Simulation summary

Si<sub>2</sub>CN<sub>4</sub> in Aea2, interstitial titanium by DD-RSH-CAM → d<sub>min</sub>(Ti–N), q = -4 2.07 angstrom